Q: What does rVV10 give for Al4B4N7As (Pm)?
A: The average As-site bond length (2 nearest neighbors) is 1.962 angstrom.